Relaxed structures from a DFT study of the reaction HCOOH* → HCO* + OH* on Mo(321) precovered with 7.2 Cl per nm²

They can include metastable forms and reference structures, such as a clean host or a free molecule. Learned potentials proposed many of the starting structures, and made any amorphous part.

A slab (Cl8Mo66), relaxed in rev-vdW-DF2 with the first 30 atoms held:
74
Lattice="9.9571 0 0 -1.9914 11.1768 0 0 0 25" pbc="T T F"
Mo 0 0 6
Mo 7.966 1.863 6
Mo 5.974 3.726 6
Mo 3.983 5.588 6
Mo 1.991 7.451 6
Mo 0 9.314 6
Mo 2.987 0.532 6.841
Mo 0.996 2.395 6.841
Mo 8.961 4.258 6.841
Mo 6.97 6.121 6.841
Mo 4.978 7.983 6.841
Mo 2.987 9.846 6.841
Mo 5.974 1.065 7.683
Mo 3.983 2.927 7.683
Mo 1.991 4.79 7.683
Mo 0 6.653 7.683
Mo 7.966 8.516 7.683
Mo 5.974 10.379 7.683
Mo 8.961 1.597 8.525
Mo 6.97 3.46 8.525
Mo 4.978 5.322 8.525
Mo 2.987 7.185 8.525
Mo 0.996 9.048 8.525
Mo -0.996 10.911 8.525
Mo 3.983 0.266 9.366
Mo 1.991 2.129 9.366
Mo 0 3.992 9.366
Mo 7.966 5.854 9.366
Mo 5.974 7.717 9.366
Mo 3.983 9.58 9.366
Mo 6.987 0.811 10.212
Mo 5.002 2.671 10.204
Mo 2.998 4.533 10.232
Mo 1.02 6.387 10.207
Mo -0.981 8.264 10.232
Mo 6.992 10.114 10.21
Mo 0.047 1.305 11.062
Mo 8.006 3.183 11.072
Mo 6.022 5.035 11.063
Mo 4.02 6.897 11.079
Mo 2.029 8.75 11.065
Mo 0.032 10.628 11.074
Mo 4.996 0.005 11.796
Mo 3.004 1.851 11.905
Mo 1.012 3.743 11.87
Mo -0.98 5.59 11.896
Mo 6.985 7.474 11.872
Mo 4.988 9.308 11.899
Mo 7.957 0.458 12.704
Mo 3.989 4.177 12.717
Mo 0.015 7.902 12.707
Mo 5.981 2.33 12.781
Mo 1.979 6.033 12.831
Mo 7.937 9.781 12.826
Mo 0.978 1.218 13.506
Mo 8.976 2.892 13.469
Mo 6.972 4.94 13.51
Mo 4.985 6.625 13.47
Mo 2.978 8.667 13.494
Mo 1.004 10.346 13.49
Mo 4.039 1.472 14.249
Mo 0.02 5.3 14.346
Mo 3.946 10.915 14.308
Mo 1.944 3.4 14.405
Mo 7.877 7.148 14.359
Mo 5.953 9.028 14.369
Cl 7.061 3.092 15.126
Cl 3.076 6.82 15.119
Cl -0.921 10.554 15.136
Cl -0.249 7.106 16
Cl 3.538 2.68 16.235
Cl 5.237 10.613 16.27
Cl 0.65 4.055 16.379
Cl 6.565 7.683 16.359
